orthorhombic FePtNi2 intermetallic in Pmm2, #25, -4.5% (001) biaxial strain
functional: EAM (force field)
energy difference ΔE with respect to the unstrained lattice: 25.77 meV per atom
⟨σ_∥⟩ (tension positive): -9.021 GPa

ZrTiO4 in Pmn21, -1.5% biaxial strain in the (001) plane, other dimensions held
functional: PET-OMat-S (machine-learned potential)
energy difference ΔE with respect to the unstrained lattice: 7.949 meV per atom
⟨σ_∥⟩ (tension positive): -7.421 GPa